Computed values

At the r²SCAN+rVV10 level, Y$_{2}$ZrGeTe$_{6}$ (space group No. 193) shows a net magnetic moment of 0.00 μB/atom.
According to r²SCAN+U, MnVF$_{5}$ (space group No. 15) has a net magnetic moment of 0.00 μB/atom.
According to r2SCAN, MnTa5N3 (space group Cm) has a net magnetic moment of 0.00 μB/atom.
At the r²SCAN+U level, CoThCl$_{6}$ (space group No. 15) (remark: the magnetic order is undecided) shows a net magnetic moment of 0.38 μB/atom.
According to r²SCAN+rVV10, ScNbOSe$_{2}$ (space group No. 166) has a net magnetic moment of 0.00 μB/atom.
At the r2SCAN level, AlN (space group No. 156) shows a net magnetic moment of 0.00 μB/atom.
According to r²SCAN+rVV10, Be(NO$_{3}$)F (space group No. 24) has a net magnetic moment of 0.00 μB/atom.
According to r²SCAN+rVV10, CrNb$_{3}$Se$_{8}$ (space group No. 160) has a net magnetic moment of 0.00 μB/atom.
According to r2SCAN, Mn2Fe3Ge (space group P4332) (remark: the magnetic order is undecided) has a net magnetic moment of 2.52 μB/atom.
At the r2SCAN level, LaCu2InO5 (space group P1) shows a net magnetic moment of 0.00 μB/atom.
According to r2SCAN, CsRbAu$_{2}$ (space group No. 142) has a net magnetic moment of 0.00 μB/atom.
At the r²SCAN+U level, Cr2Nb3WO12 (space group I41md) (remark: the magnetic order is undecided) shows a net magnetic moment of 0.50 μB/atom.